Computed values

r2SCAN+SOC run on Y3IrPd2Al3 (P-62m), (10-10)-oriented surface, 6.0 Å thick layer (remark: doubtful: it includes the strain energy of another functional's geometry) finished: surface energy = 1.35 J/m2
r2SCAN run on LaYGe3 (Cmcm), (001)-oriented surface, 8.0 Å thick layer finished: work function = 3.55 eV
HSE06 run on Zr8N2O (C2/m), (010) surface, 7.6 Å film finished: density of states within about 0.2 eV of the Fermi level = 0.474 states/eV per atom
HSE06 run on ordered ZnSe0.5Te0.5 (P1), I_Se center (site 1 of 2), 1 in every 8 substituted finished: theoretical widest gap near the Fermi level = 1.948 eV, theoretical gap between filled and empty levels = 0.000 eV; vs lab value: undoped ZnSe0.5Te0.5 (alloy, F-43m): band gap = 2.3 eV
HSE06 run on SrMgAu2Ga2 (P-3m1), (10-10)-oriented surface, 3.9 Å thick layer (remark: doubtful) finished: density of states within about 0.2 eV of the Fermi level = 0.488 states/eV per atom
r2SCAN+SOC run on YIrGe (Pnma), (010)-oriented surface, 8.5 Å thick layer finished: work function = 3.72 eV
MS-B86bl run on ordered Ta1.5Nb1.5B4 (P-1) finished: density of states within about 0.4 eV of the Fermi level = 0.284 states/eV per atom
optB86b-vdW run on B3NPAs (Cm), neutral B_As center, calculated in a cell of 24 atoms finished: density of states within about 0.4 eV of the Fermi level = 0.099 states/eV per atom
optB86b-vdW run on AgLiCdSiSe2S2 (P1) finished: mean electron effective mass = 0.21 m_e
HSE06 run on Ba2PI (R-3m), (11-20) surface, 11.7 Å film finished: surface energy = 0.54 J/m2
mBEEF run on Ca2Pd2Cu (Immm), (100)-oriented surface, 8.5 Å thick layer finished: theoretical band gap = 0.00 eV
HSE06 run on ScNiSn (Pnma), (100)-oriented surface, 6.6 Å thick layer finished: theoretical band gap = 0.00 eV
PBEsol run on MgIn2 (C2/c), (001) surface, 6.9 Å film (remark: doubtful) finished: density of states within about 0.2 eV of the Fermi level = 0.625 states/eV per atom
PBEsol run on Sc3Cu7Zn2 (C2/m), neutral Sc vacancy (16-fold site), 36-atom cell, from the pure elements finished: formation energy = 2.43 eV
r2SCAN run on KNiIrCl6 (P312) finished: largest spin moment on one atom = 1.564 μB
HSE06 run on Ti6GaN, slab cut parallel to the (11-20) plane, film thickness ~12 Å, plane indexed on the ordered lattice finished: theoretical band gap = 0.00 eV
PBEsol run on Ca4Ag2Ga (R-3m), (0001)-oriented surface, 8.3 Å thick layer finished: density of states within about 0.2 eV of the Fermi level = 0.680 states/eV per atom
r2SCAN run on Pd8Au (I4/mmm) finished: density of states within about 0.2 eV of the Fermi level = 1.872 states/eV per atom
PBEsol run on ordered SnSi2.5Ge1.5C2 (Cm) finished: lattice constant a = 11.83 Å, lattice constant b = 3.434 Å, lattice constant c = 10.90 Å, β of the conventional cell = 95.76 °
HSE06 run on Co3Si, slab cut parallel to the (100) plane, ~8 Å thick, outermost Co replaced by Fe (remark: doubtful: the cells may differ in a second way, such as a distortion that only some of them made, so their differences needn't come from the stated change) finished: net magnetic moment = 1.66 μB/atom
PET-OMat-S (machine-learned potential) run on Mn8Co (I4/mmm) (remark: not the ground state) finished: formation energy = -0.02 eV/atom
r2SCAN+SOC run on ScZrSi (P4/nmm), neutral V_Zr center, 24 atoms per supercell, pure elements as reference finished: formation energy = 1.76 eV
PBEsol run on Ni2SnSb, (010) film, about 10 Å thick (on the ordered crystal's own axes), with Ge for the outermost Sn finished: work function = 4.56 eV
rVV10 run on Pb2GeBr6 (P-31m) finished: formation energy = -1.07 eV/atom